First-principles data

formula; system; theory; remark; result
the aqueous cleavage of the Si-H bond of SiH2(GeH3)-H (a cluster model of SiGe) by HF; 3 further explicit waters, etchant at 1 mol/L, associative path; ωB97M-V/SMD//B3LYP-D4; this method missed its lab check; "Gibbs free energy barrier at 25 °C (largest rise from the reactants or any preceding minimum) 83.3 kJ mol⁻¹; per-bond log10 TST rate (rate in s⁻¹) for 1 M etchant at T = 25 °C -1.8; base-10 logarithm of the second-order rate constant per bond in L/(mol·s) from the Eyring equation at 25 °C and infinite dilution -1.8"
the aqueous cleavage of the Si-N bond of SiH3-NHSiH3 (a cluster model of hydrogen-rich nitride or polysilazane) by HF2⁻; 3 further explicit waters, etchant at 1 mol/L, associative path; LC-ωPBE-D3(BJ)/SMD//B3LYP-D4; "this method missed its lab check; ωB97M-V's Si-N barriers are far below those from measured etch rates"; "Gibbs free energy barrier at 25 °C (largest rise from the reactants or any preceding minimum) 47.2 kJ mol⁻¹; per-bond log10 TST rate (rate in s⁻¹) for 1 M etchant at T = 25 °C 4.5"
Ge–H bond cleavage in the germanium cluster model Ge(GeH3)2F-H by HF2⁻ in aqueous solution; 3 added explicit waters, c(etchant) = 1 mol/L, along the associative path; ωB97M-V/C-PCM//B3LYP-D4; "this method missed its lab check; ωB97M-V's barriers for Ge and SiGe are far above those from measured etch rates"; "Gibbs free energy barrier at 25 °C (largest rise from the reactants or any preceding minimum) 122.4 kJ mol⁻¹; per-bond log10 TST rate (rate in s⁻¹) for 1 M etchant at T = 25 °C -8.7"
aqueous cleavage of the Ge-S bond of Ge(OH)3-SGeH3 (a cluster model of sulfur-passivated germanium) by water; alternative associative route rather than the lowest found, in neat water with 3 additional explicit waters; LC-ωPBE-D3(BJ)/SMD//B3LYP-D4; this method missed its lab check; Gibbs free energy barrier at 25 °C (largest rise from the reactants or any preceding minimum) 95.4 kJ mol⁻¹
Si–O bond cleavage in Si(OSiH3)3-OSiH3 (a cluster model of SiO2) by HF2⁻ in aqueous solution; 3 added explicit waters, c(etchant) = 1 mol/L, along the associative path; LC-ωPBE-D3(BJ)/SMD//B3LYP-D4; this method missed its lab check; "Gibbs free energy barrier at 25 °C (largest rise from the reactants or any preceding minimum) 62.4 kJ mol⁻¹; per-bond log10 TST rate (rate in s⁻¹) for 1 M etchant at T = 25 °C 1.9"
Si–N bond cleavage by aqueous OH⁻ in the silicon nitride cluster model Si(NH2)2(OH)-N(SiH3)2; 3 added explicit waters, c(etchant) = 1 mol/L, along the associative path; DLPNO-CCSD(T)/CBS//B3LYP-D4 plus ωB97M-V/SMD solvation; "this method missed its lab check; ωB97M-V's Si-N barriers are far below those from measured etch rates"; "Gibbs free energy barrier at 25 °C (largest rise from the reactants or any preceding minimum) 64.5 kJ mol⁻¹; per-bond log10 TST rate (rate in s⁻¹) for 1 M etchant at T = 25 °C 1.5"
Y–O bond cleavage in Y(OH)F(H2O)-OY(OH)2(H2O) (a cluster model of Y2O3) by HF2⁻ in aqueous solution; alternative path (not the lowest found) with the incoming ligand adding to the metal first, 3 extra explicit waters, 1 M etchant; LC-ωPBE-D3(BJ)/SMD//B3LYP-D4; "this method missed its lab check; the metal has fewer neighbors than in many solids, so may react far more easily than its film; the metal may hold too few waters; ωB97M-V's barriers on metals are below measured ones; forms with a further bridge, which can be much lower, were left out"; Gibbs free energy barrier at 25 °C (largest rise from the reactants or any preceding minimum) 45.4 kJ mol⁻¹
the aqueous cleavage of the Ga-As bond of Ga(OH)2(H2O)-AsH2 (a cluster model of GaAs) by acetic acid; 3 further explicit waters, etchant at 1 mol/L, a path on which the metal first binds the new group; r2SCAN-D4/SMD//B3LYP-D4; "this method missed its lab check; a lower path may exist; the metal has fewer neighbors than in many solids, so may react far more easily than its film; the metal may hold too few waters; ωB97M-V's barriers on metals are below measured ones"; "Gibbs free energy barrier at 25 °C (largest rise from the reactants or any preceding minimum) 82.6 kJ mol⁻¹; per-bond log10 TST rate (rate in s⁻¹) for 1 M etchant at T = 25 °C -1.7"